Computed values

When a C atom (bonded to H, O and 2 C; one of 4 alike) of intact adsorbed Ti(OiPr)4 on uncovered, distorted (100) face of TaN in its cubic phase (coverage 0.65 per nm²) is calculated with PBEsol ΔSCF on r2SCAN+rVV10 geometries (remark: its lab check passed, but had no case like this; the thin slab distorts; the surface is metastable, as it has a lower form; the slab is probably too thin, so it may be 0.4 eV off; the hole is probably overscreened in this small cell), the C 1s binding energy (referenced to the Fermi level, calibrated to one measured line) is 287.24 eV.
When a C atom (in C2H6Al; bonded to 3 H and Al, and to Ga of the surface) of reacted AlMe3 (split into C2H6Al (on Ga and O) and CH3 (on Ga)) on bare β-Ga2O3(010) (coverage 0.73 per nm²) is calculated with HSE06 ΔSCF on r2SCAN+rVV10 geometries (remark: its lab check passed, but had no case like this; the surface is metastable, as it has a lower form; other products may be lower), the binding energy Eb of the carbon 1s level with respect to the vacuum level of the surface without adsorbates (calibrated to one measured line) is 290.67 eV.
We ran r2SCAN ΔSCF on r2SCAN+rVV10 geometries on a C atom (bonded to H and 2 C, and to Ti of the surface; one of 2 alike) of intact adsorbed CoCp(CO)2 on pristine TiN (100) facet (coverage 0.86 per nm²) (remark: its lab check passed, but had no case like this; partly dissociated, with a bond stretched by over 18%) and found that its C 1s binding energy (referenced to the Fermi level, calibrated to one measured line) is 284.34 eV.
We ran RPBE ΔSCF on r2SCAN+rVV10 geometries on a C atom (bonded to 3 H and C) of intact adsorbed HNEtMe on Ru(0001), with a quarter layer of O in hcp hollows (2×2) (coverage 0.99 per nm²) (remark: its lab check passed, but had no case like this; the hole is probably overscreened in this small cell) and found that its C 1s binding energy (referenced to the Fermi level, calibrated to one measured line) is 285.38 eV.
We ran PBEsol ΔSCF on r2SCAN+rVV10 geometries on a C atom (in C6H17HfN2O; bonded to 3 H and C; one of 2 alike) of the adsorbed product of the step O-Hf(NEtMe)3* + H2O → O-Hf(NEtMe)2(OH)* + HNEtMe (earlier: Hf(NEtMe)4 binds at O-H and loses NEtMe as HNEtMe) on amorphous HfO2 with 6.7 OH per nm² (coverage 0.84 per nm²) (remark: its lab check passed, but had no case like this; one small patch, and a learned potential made the glass; the product may have lower forms) and found that its binding energy Eb of the carbon 1s level with respect to the vacuum level of the surface without adsorbates (calibrated to one measured line) is 289.13 eV.
When a C atom (bonded to 2 C and N) of intact adsorbed aniline on bare In0.5Ga0.5As(110) (coverage 0.69 per nm²) is calculated with PBEsol ΔSCF on r2SCAN+rVV10 geometries (remark: its lab check passed, but had no case like this; the alloy is an ordered stand-in; less sure, as electrons probably drifted into a level that the hole pulls down), the binding energy Eb of the carbon 1s level with respect to the vacuum level of the surface without adsorbates (calibrated to one measured line) is 290.99 eV.
We ran PBEsol ΔSCF on r2SCAN+rVV10 geometries on a C atom (in C5H5Mg; bonded to H, 2 C and Mg; one of 5 alike) of reacted MgCp2 (turned into C10H10ClMg (with Cl from the slab, on Cl and Si)) on (100)-oriented Si0.5Ge0.5 in the 2×1 dimer reconstruction with one chemisorbed Cl at every dimer atom (coverage 0.82 per nm²) (remark: its lab check passed, but had no case like this; one random arrangement of the alloy; other products may be lower) and found that its binding energy Eb of the carbon 1s level with respect to the vacuum level of the surface without adsorbates (calibrated to one measured line) is 289.42 eV.
We ran r2SCAN ΔSCF on r2SCAN+rVV10 geometries on a C atom (in C6H16N2Zr; bonded to 2 H, N and C; one of 2 alike) of the adsorbed product of the step O-H* + O-Zr(NEtMe)3* → (O)2Zr(NEtMe)2* + HNEtMe (earlier: Zr(NEtMe)4 binds at O-H and loses NEtMe as HNEtMe) on amorphous SiO2 bearing 4.1 OH groups per square nanometer (coverage 0.69 per nm²) (remark: its lab check passed, but had no case like this; one small patch, and a learned potential made the glass; the surface is metastable, as it has a lower form; the product may have lower forms) and found that its binding energy Eb of the carbon 1s level with respect to the vacuum level of the surface without adsorbates (calibrated to one measured line) is 291.00 eV.
We ran PBEsol ΔSCF on r2SCAN+rVV10 geometries on a C atom (bonded to 3 H and N; one of 4 alike) of intact adsorbed Hf(NEtMe)4 on OH-terminated m-ZrO2(-111) (4.5 bridging OH nm⁻²) (coverage 0.75 per nm²) (remark: its lab check passed, but had no case like this; at best metastable, as a reacted form is lower; a bond of the surface opens) and found that its binding energy Eb of the carbon 1s level with respect to the vacuum level of the surface without adsorbates (calibrated to one measured line) is 289.56 eV.
We ran PBEsol ΔSCF on r2SCAN+rVV10 geometries on a C atom (in C2H5O; bonded to 3 H and C) of the adsorbed product of the step OH* + EtOH → OEt* + H2O on hydroxylated (111)-oriented slab of bixbyite In2O3 with 3.4 bridged OH groups per nm² (coverage 0.56 per nm²) (remark: the product may have lower forms) and found that its binding energy Eb of the carbon 1s level with respect to the vacuum level of the surface without adsorbates (calibrated to one measured line) is 289.18 eV.
We ran HSE06 ΔSCF on r2SCAN+rVV10 geometries on a C atom (in C8H21N2Si; bonded to 3 H and C, and to Cu of the surface) of reacted SiH2(NHtBu)2 (split into C8H21N2Si (on Cu and O) and OH (with O from the slab, with no bond to the surface)) on pristine Cu2O (111) facet (coverage 0.81 per nm²) (remark: its lab check passed, but had no case like this; another termination may be more stable; the surface is metastable, as it has a lower form; includes a rearrangement of the slab; other products may be lower) and found that its binding energy Eb of the carbon 1s level with respect to the vacuum level of the surface without adsorbates (calibrated to one measured line) is 290.24 eV.
When a C atom (bonded to 2 H, C and Al, and to Ga of the surface) of intact adsorbed AlEt3 on bare GaN(10-10) (coverage 1.01 per nm²) is calculated with r2SCAN ΔSCF on r2SCAN+rVV10 geometries (remark: its lab check passed, but had no case like this; at best metastable, as a reacted form is lower), the binding energy Eb of the carbon 1s level with respect to the vacuum level of the surface without adsorbates (calibrated to one measured line) is 289.36 eV.
We ran RPBE ΔSCF on r2SCAN+rVV10 geometries on a C atom (in C2H6N; bonded to 3 H and N; one of 2 alike) of reacted Ta(NMe2)5 (split into C8H24N4Ta (on Ni and Si) and C2H6N (on Ni and Si)) on bare NiSi(010), in the setting Pnma, whose b is the shortest axis (coverage 0.44 per nm²) (remark: its lab check passed, but had no case like this; the thin slab distorts; the surface is metastable, as it has a lower form; other products may be lower) and found that its C 1s binding energy (referenced to the Fermi level, calibrated to one measured line) is 285.71 eV.
We ran PBEsol ΔSCF on r2SCAN+rVV10 geometries on a C atom (bonded to 2 H and 2 C) of intact adsorbed Si(nPr)Cl3 on hydroxylated anatase TiO2(001) surface (4.7 terminal OH/nm²) (coverage 0.78 per nm²) (remark: its lab check passed, but had no case like this; the real surface's full reconstruction is left out) and found that its binding energy Eb of the carbon 1s level with respect to the vacuum level of the surface without adsorbates (calibrated to one measured line) is 289.90 eV.
We ran PBEsol ΔSCF on r2SCAN+rVV10 geometries on a C atom (bonded to 2 H, C and In) of intact adsorbed (3-dimethylaminopropyl)dimethylindium on clean Cu(111) (coverage 1.14 per nm²) (remark: its lab check passed, but had no case like this; partly dissociated, with a bond stretched by over 18%; at best metastable, as a reacted form is lower) and found that its C 1s binding energy (referenced to the Fermi level, calibrated to one measured line) is 283.06 eV.
We ran RPBE ΔSCF on r2SCAN+rVV10 geometries on a C atom (bonded to 2 H, O and C) of intact adsorbed EtOH on clean Ta(110) (coverage 0.81 per nm²) (remark: at best metastable, as a reacted form is lower) and found that its C 1s binding energy (referenced to the Fermi level, calibrated to one measured line) is 286.50 eV.